DFT results

Crystal & Symmetry & System & Theory & Lowest optical phonon frequency at Γ (imaginary shown as negative) [cm^-1] \\
\hline
SiGe & Pmma & -3% biaxial strain in the (010) plane, other dimensions held & AM05 & 82.51 \\
Hf₂ZrNbSi₄ & Pmm2 & - & PET-OMat-S (machine-learned potential) & -51.44 \\
Sc2Ga2As3N & I4/mmm & - & MACE-MPA-0 (machine-learned potential) & -145.7 \\
TiW & Cmmm & under uniaxial strain of +3% in the [010] direction & EAM (force field) & 73.42 \\
In₂GaSbAs₂ & P3m1 & - & DFT (PBEsol) & 37.32 \\
Hg₃STe₂ & P3m1 & under uniaxial strain of +0.75% in the [0001] direction & PBE+D3 & 13.53 \\
Y₃ScIn₄Ga₄N₁₂ & P3m1 & cell parameters taken from Y₃ScIn₄Al₄N₁₂ & DFT (PBEsol) & 101.1 \\
1T-TaSe₂ & - & -1.5% (0001) biaxial strain & DFT-LDA & 159.7 \\
Li2PbGeTe4 & I-4 & - & SevenNet-0+D3(BJ) (machine-learned potential) & 14.57 \\
AgAs₂ & I4/mcm & - & DFT (PBE) & -73.00 \\
fluorite-type PtAl2 & Fm-3m & - & MACE-MPA-0 (machine-learned potential) & 223.8 \\
TiN & - & +2.4% (001) biaxial strain & SevenNet-l3i5 (machine-learned potential) & 416.9 \\